HSE06 on r²SCAN geometries predicts that an O atom (bonded to 2 In and 1 Ga at 1.83 to 2.10 Å) in amorphous InGaZnO4 of low density (5.24 g/cm³) (defect-free, quenched sample 8) (remark: such values missed their lab check; a learned potential made the glass) has a quadrupole coupling C_Q of ¹⁷O of 5.68 MHz.